Computed values

[transition-state theory on optB88-vdW//r2SCAN+rVV10] bare W(110), reaction AlMe3 → C3H8Al* + H* (by C-H scission; AlMe3 = trimethylaluminium) at a full inhibitor layer of butanethiol (bound by BuSH → C4H9* + S* + ½ H2; 2.7 per nm²), 1.48 nm² cell, gas at 10 Pa (remark: not checked against measurements; its electronic state is in doubt; the inhibitors move aside, over an unknown barrier; with estimated vibrations): log10 of the reverse rate constant in s⁻¹ (250 °C) = -2.9